Simulation summary

## amorphous InGaZnO4 (cooled at 3 K/ps), Ga atom (with a share of the trapped electrons; neighbours O at 1.86, 1.89 and 2.14 Å; nearest metal Zn at 2.49 Å; 1.63 Å from the defect) at an O vacancy (charge 0; the missing O was bonded to 1 In, 1 Ga and 2 Zn; nearest metals Ga at 1.6 Å, Zn at 1.9 Å, Zn at 2.5 Å, In at 2.5 Å and Ga at 3.5 Å)
LAK on r²SCAN geometries results
remark: such values missed their lab check; a learned potential made the glass
nuclear quadrupole coupling constant C_Q of ⁷¹Ga: 27.4 MHz
ηQ: 0.53